Computed values

- monoclinic zirconia, complex of an yttrium-for-zirconium substitution and an yttrium-for-zirconium substitution, charge -1, spin 1/2, about C1 symmetry, nucleus: Zr with 7 O at 2.06 to 2.24 Å, 2.12 Å from the atom with the most spin: r²SCAN on HSE06 geometries (remark: this charge is never the stable one; the isotropic part is numerically unsure by about 3 MHz; the isotropic part lacks core polarization; in a test radical the isotropic part was over 25% off the all-electron value) isotropic ⁹¹Zr hyperfine coupling a 11.2 MHz
- the aqueous oxidation of the Si-Si bond of Si(OH)3-Si(OH)3 (a cluster model of silicon) by peracetic acid, 3 further explicit waters, etchant at 1 mol/L, multistep oxidation: r²SCAN-D4/SMD//B3LYP-D4 (remark: this method missed its lab check) Gibbs energy barrier at 25 °C (largest rise from the reactants or any minimum reached first) 72.1 kJ/mol, log10 of the Eyring rate per bond in s⁻¹ (25 °C, 1 mol/L of etchant) 0.2
- second transition state in the aqueous cleavage of the Si-N bond of Si(NHSiH3)(NH2)2-NH2 (a cluster model of silicon nitride) by two HF, 3 further explicit waters, etchant at 1 mol/L, its parts already together, associative path; at this point: 2 H transfers: B3LYP-D4/C-PCM Si-N distance (bond to the leaving group) 1.752 Å, magnitude of the imaginary frequency 610 cm-1
- crystalline BAs (F-43m) containing 3.12 Mg_B impurities per hundred B sites (1.1×10²¹ cm⁻³), neutral dopants on a regular lattice, r2SCAN cell of the dopant-free crystal, SOC off: HSE06 on r²SCAN geometries (remark: not checked against measurements; the mass is rough, as the band is strongly mixed) band velocity relative to the undoped band's (corrected for the array's band folding, at the Fermi surface) 0.88